First-principles data

Formula & Case & Theory & Remark & Height of Br relative to the top atomic plane of the clean surface [angstrom] & Shift of Br from its lattice site [angstrom] & Nearest Br–Si separation [angstrom] & q_Bader(Br) [e] & max. host atom displacement [angstrom] \\
\hline
bromine replacing one molybdenum atom 1.2 Å beneath the silicon-terminated (101̄1) face of hexagonal MoSi₂ & Br moves off-site on relaxation & rev-vdW-DF2 & metastable, as the impurity lies lower away from the site & 0.99 & 2.33 & 2.52 & -0.53 & 0.60 \\